DFT results

At the HSE06 level, TaOs3Tl4O12 [No. 5] shows a calculated least direct gap of 0.67 eV. According to r2SCAN+rVV10, CuCsTe4 [No. 198] has a magnetic moment of 0.0 μB per atom. At the r2SCAN level, Ru4Ta3 [No. 148] shows a density of 14.53 g/cm³, an energy above competing phases of 81 meV/atom, a cohesive energy of 7.35 eV/atom and a states at Fermi level of 0.77 per eV per atom. According to r2SCAN+U+rVV10, Fe2Bi2O5 [No. 9] has a magnetic moment of 0.0 μB per atom. According to r2SCAN, PtFe4 [No. 166] has a bulk modulus of 189 GPa. At the r2SCAN+U level, Co9Cu3O16 [No. 8] shows a gain of a spin spiral over the lowest collinear order of 1.3 meV per magnetic atom, a twist of the spin spiral of 265 ° per nm and a period of the spin spiral of 14 Å. At the r2SCAN+U level, the (02-21) surface of FeMnYSrO6 [No. 146] shows a surface energy of 1.4 J/m². At the r2SCAN level, Mo4In3N8 [No. 51] shows a volume of 11 Å³ per atom. At the r2SCAN level, CoSr2Se4 [No. 7] shows a magnetic moment of 0.0 μB per atom. According to r2SCAN+rVV10, NiCoMnMo4B7N7SeS7Br3Cl3 [P3] (remark: the magnetic order is undecided) has a largest atomic moment of 4.48 μB, a magnetisation of 0.00 T and a lead of parallel spins over the best other order of -1 meV per magnetic atom. At the r2SCAN+rVV10 level, SrCrSnAs2 [R-3m] (remark: the magnetic order is undecided) shows a largest atomic moment of 3.54 μB, a magnetisation of 0.37 T, a size of the spin polarisation at Fermi level of 90 % and a lead of parallel spins over the best other order of 0.0 meV per magnetic atom. According to r2SCAN, SnSr4O5 [No. 1] has a formation energy of -2.6 eV per atom. According to r2SCAN, the (100) surface of TiPaN3 [No. 62] has a surface energy of 1.4 J/m². At the r2SCAN+U+rVV10 level, Sn2Mn2O5 [No. 194] shows a magnetic moment of 0.0 μB per atom. According to r2SCAN+rVV10, ZnBe2Se3 [P42/mmc] has a density of 4.69 g/cm³, an energy above competing phases of 194 meV/atom and a cohesive energy of 3.64 eV/atom. At the r2SCAN level, Bi2TlK2F10 [No. 47] shows a formation energy of -2.6 eV per atom.